Computed values

We ran DFT (r2SCAN) on V4SnC2P [P-6m2] and found that its average volume per atom is 12 A^3/atom.